DFT results

According to DFT (r2SCAN), AlH₂Si₃Th₃ (space group P-62m) has an electrical resistivity due to phonon scattering at 300 K in the direction of highest conductivity, calculated with r²SCAN of 108.18 μΩ-cm, a r2SCAN electrical resistivity anisotropy ratio (max/min) of 1.1, a r2SCAN electron-phonon resistivity at 77 K in the Ziman approximation of 17.13 μΩ-cm, a phonon-limited TCR at 300 K of 0.37 % per K, a r2SCAN Drude scattering time τ at 300 K of 10.0 fs and a r2SCAN plasma frequency of 2.10 eV.

According to DFT (r2SCAN), Th2CH3 (space group P-3m1) has an electrical resistivity due to phonon scattering at 300 K in the direction of highest conductivity, calculated with r²SCAN of 49.33 μΩ-cm, a r2SCAN electrical resistivity anisotropy ratio (max/min) of 1.42, a r2SCAN electron-phonon resistivity at 77 K in the Ziman approximation of 7.94 μΩ-cm, a phonon-limited temperature coefficient of resistivity α (r2SCAN, 300 K) of 0.413 % per K, a r2SCAN Drude scattering time τ at 300 K of 4.3 fs and a r2SCAN plasma frequency of 4.30 eV.

At the DFT (r2SCAN) level, rock-salt LaSe (space group Fm-3m) shows an electrical resistivity due to phonon scattering at 300 K in the direction of highest conductivity, calculated with r²SCAN of 22.08 μΩ-cm.

At the DFT (r2SCAN) level, MgRuAs (space group P4/nmm) shows an electrical resistivity due to phonon scattering at 300 K in the direction of highest conductivity, calculated with r²SCAN of 57.87 μΩ-cm.

According to DFT (r2SCAN), LaAuGeH (space group P-3m1) has an electrical resistivity due to phonon scattering at 300 K in the direction of highest conductivity, calculated with r²SCAN of 67.06 μΩ-cm.

At the DFT (r2SCAN) level, C₂InSTi₄ (space group P-6m2) shows an electrical resistivity due to phonon scattering at 300 K in the direction of highest conductivity, calculated with r²SCAN of 14.06 μΩ-cm, a r2SCAN electrical resistivity anisotropy ratio (max/min) of 2.47, a r2SCAN electron-phonon resistivity at 77 K in the Ziman approximation of 1.41 μΩ-cm, a phonon-limited temperature coefficient of resistivity α (r2SCAN, 300 K) of 0.44 % per K, a r2SCAN Drude scattering time τ at 300 K of 33.6 fs and a r2SCAN plasma frequency of 2.88 eV.

According to DFT (r2SCAN), Zr5C3S (space group P63mc) has an electrical resistivity due to phonon scattering at 300 K in the direction of highest conductivity, calculated with r²SCAN of 27.85 μΩ-cm, a r2SCAN electrical resistivity anisotropy ratio (max/min) of 6.57, a r2SCAN electron-phonon resistivity at 77 K in the Ziman approximation of 4.14 μΩ-cm, a phonon-limited temperature coefficient of resistivity α (r2SCAN, 300 K) of 0.417 % per K, a r2SCAN Drude scattering time τ at 300 K of 19.8 fs and a r2SCAN plasma frequency of 2.53 eV.

At the DFT (r2SCAN) level, B₂Co₂Y (space group I4/mmm) shows an electrical resistivity due to phonon scattering at 300 K in the direction of highest conductivity, calculated with r²SCAN of 9.57 μΩ-cm, a r2SCAN electrical resistivity anisotropy ratio (max/min) of 1.55, a r2SCAN electron-phonon resistivity at 77 K in the Ziman approximation of 1.11 μΩ-cm, a phonon-limited temperature coefficient of resistivity α (r2SCAN, 300 K) of 0.441 % per K, a r2SCAN Drude scattering time τ at 300 K of 20.8 fs and a r2SCAN plasma frequency of 4.34 eV.

At the DFT (r2SCAN) level, Lu₂PS (space group I4₁/amd) shows an electrical resistivity due to phonon scattering at 300 K in the direction of highest conductivity, calculated with r²SCAN of 13.41 μΩ-cm, a r2SCAN electrical resistivity anisotropy ratio (max/min) of 1.33, a r2SCAN electron-phonon resistivity at 77 K in the Ziman approximation of 2.31 μΩ-cm, a phonon-limited temperature coefficient of resistivity α (r2SCAN, 300 K) of 0.369 % per K, a r2SCAN Drude scattering time τ at 300 K of 12.1 fs and a r2SCAN plasma frequency of 5.25 eV.

At the DFT (r2SCAN) level, Au₁₁K₃Pd₄ (space group P6/mmm) shows an electrical resistivity due to phonon scattering at 300 K in the direction of highest conductivity, calculated with r²SCAN of 12.06 μΩ-cm, a r2SCAN electrical resistivity anisotropy ratio (max/min) of 1.24, an electron-phonon resistivity at 77 K in the Ziman approximation of 3.07 μΩ-cm, a phonon-limited temperature coefficient of resistivity α (r2SCAN, 300 K) of 0.341 % per K, a r2SCAN Drude scattering time τ at 300 K of 18.1 fs and a r2SCAN plasma frequency of 4.42 eV.

According to DFT (r2SCAN), AlLiMgRh (space group F-43m) has an electrical resistivity due to phonon scattering at 300 K in the direction of highest conductivity, calculated with r²SCAN of 6.98 μΩ-cm, a r2SCAN electrical resistivity anisotropy ratio (max/min) of 1, a r2SCAN electron-phonon resistivity at 77 K in the Ziman approximation of 0.96 μΩ-cm, a phonon-limited temperature coefficient of resistivity α (r2SCAN, 300 K) of 0.38 % per K, a r2SCAN Drude scattering time τ at 300 K of 14.3 fs and a r2SCAN plasma frequency of 6.99 eV.

According to DFT (r2SCAN), HfGeTe (space group P4/nmm) has an electrical resistivity due to phonon scattering at 300 K in the direction of highest conductivity, calculated with r²SCAN of 19.96 μΩ-cm.

At the DFT (r2SCAN) level, As₄Ir₄Na₃ (space group I-43m) shows an electrical resistivity due to phonon scattering at 300 K in the direction of highest conductivity, calculated with r²SCAN of 54.83 μΩ-cm, a r2SCAN electrical resistivity anisotropy ratio (max/min) of 1, a r2SCAN electron-phonon resistivity at 77 K in the Ziman approximation of 9.26 μΩ-cm, a phonon-limited temperature coefficient of resistivity α (r2SCAN, 300 K) of 0.36 % per K, an electron momentum relaxation time at 300 K (Drude model) of 11.7 fs and a r2SCAN plasma frequency of 2.77 eV.

According to DFT (r2SCAN), BeLa₂Mg₂Si₃ (space group Amm2) has an electrical resistivity due to phonon scattering at 300 K in the direction of highest conductivity, calculated with r²SCAN of 24.28 μΩ-cm, a r2SCAN electrical resistivity anisotropy ratio (max/min) of 2.58, a r2SCAN electron-phonon resistivity at 77 K in the Ziman approximation of 3.72 μΩ-cm, a phonon-limited TCR at 300 K of 0.394 % per K, a r2SCAN Drude scattering time τ at 300 K of 15.0 fs and a r2SCAN plasma frequency of 3.10 eV.

At the DFT (r2SCAN) level, rocksalt scandium antimonide (space group Fm-3m) shows an electrical resistivity due to phonon scattering at 300 K in the direction of highest conductivity, calculated with r²SCAN of 16.82 μΩ-cm.

According to DFT (r2SCAN), CaRhH3 (space group Pm-3m) has an electrical resistivity due to phonon scattering at 300 K in the direction of highest conductivity, calculated with r²SCAN of 1.93 μΩ-cm, a r2SCAN electrical resistivity anisotropy ratio (max/min) of 1, a r2SCAN electron-phonon resistivity at 77 K in the Ziman approximation of 0.14 μΩ-cm, a phonon-limited TCR at 300 K of 0.724 % per K, a r2SCAN Drude scattering time τ at 300 K of 66.2 fs and a r2SCAN plasma frequency of 6.19 eV.

At the DFT (r2SCAN) level, LiPt₂Ta (space group I4/mmm) shows an electrical resistivity due to phonon scattering at 300 K in the direction of highest conductivity, calculated with r²SCAN of 14.90 μΩ-cm, a r2SCAN electrical resistivity anisotropy ratio (max/min) of 1.46, a r2SCAN electron-phonon resistivity at 77 K in the Ziman approximation of 3.56 μΩ-cm, a phonon-limited temperature coefficient of resistivity α (r2SCAN, 300 K) of 0.36 % per K, an electron momentum relaxation time at 300 K (Drude model) of 34.9 fs and a r2SCAN plasma frequency of 2.73 eV.

According to DFT (r2SCAN), Be₂CoNi (space group Fm-3m) has an electrical resistivity due to phonon scattering at 300 K in the direction of highest conductivity, calculated with r²SCAN of 3.40 μΩ-cm, a r2SCAN electrical resistivity anisotropy ratio (max/min) of 1, a r2SCAN electron-phonon resistivity at 77 K in the Ziman approximation of 0.25 μΩ-cm, a phonon-limited temperature coefficient of resistivity α (r2SCAN, 300 K) of 0.446 % per K, a r2SCAN Drude scattering time τ at 300 K of 39.2 fs and a r2SCAN plasma frequency of 6.06 eV.

At the DFT (r2SCAN) level, CuK₂Sr (space group R-3m) shows an electrical resistivity due to phonon scattering at 300 K in the direction of highest conductivity, calculated with r²SCAN of 5.73 μΩ-cm, a r2SCAN electrical resistivity anisotropy ratio (max/min) of 1.64, a r2SCAN electron-phonon resistivity at 77 K in the Ziman approximation of 1.38 μΩ-cm, a phonon-limited temperature coefficient of resistivity α (r2SCAN, 300 K) of 0.344 % per K, a r2SCAN Drude scattering time τ at 300 K of 49.6 fs and a r2SCAN plasma frequency of 3.87 eV.

At the DFT (r2SCAN) level, CsP₂Rh₂ (space group I4/mmm) shows an electrical resistivity due to phonon scattering at 300 K in the direction of highest conductivity, calculated with r²SCAN of 13.75 μΩ-cm, a r2SCAN electrical resistivity anisotropy ratio (max/min) of 14.64, a r2SCAN electron-phonon resistivity at 77 K in the Ziman approximation of 2.36 μΩ-cm, a phonon-limited temperature coefficient of resistivity α (r2SCAN, 300 K) of 0.39 % per K, a r2SCAN Drude scattering time τ at 300 K of 21.4 fs and a r2SCAN plasma frequency of 3.38 eV.

According to DFT (r2SCAN), Ag₃Mg (space group P6₃/mmc) has an electrical resistivity due to phonon scattering at 300 K in the direction of highest conductivity, calculated with r²SCAN of 2.73 μΩ-cm, a r2SCAN electrical resistivity anisotropy ratio (max/min) of 1.32, a r2SCAN electron-phonon resistivity at 77 K in the Ziman approximation of 0.61 μΩ-cm, a phonon-limited temperature coefficient of resistivity α (r2SCAN, 300 K) of 0.351 % per K, a r2SCAN Drude scattering time τ at 300 K of 23.1 fs and a r2SCAN plasma frequency of 8.07 eV.

According to DFT (r2SCAN), B2 MgY has an electrical resistivity due to phonon scattering at 300 K in the direction of highest conductivity, calculated with r²SCAN of 30.92 μΩ-cm.

According to DFT (r2SCAN), LaSi₂Zn₂ (space group I4/mmm) has an electrical resistivity due to phonon scattering at 300 K in the direction of highest conductivity, calculated with r²SCAN of 12.62 μΩ-cm, a r2SCAN electrical resistivity anisotropy ratio (max/min) of 2.46, a r2SCAN electron-phonon resistivity at 77 K in the Ziman approximation of 3.39 μΩ-cm, a phonon-limited temperature coefficient of resistivity α (r2SCAN, 300 K) of 0.367 % per K, a r2SCAN Drude scattering time τ at 300 K of 8.3 fs and a r2SCAN plasma frequency of 5.32 eV.

According to DFT (r2SCAN), Ag₂InMg (space group Fm-3m) has an electrical resistivity due to phonon scattering at 300 K in the direction of highest conductivity, calculated with r²SCAN of 6.08 μΩ-cm.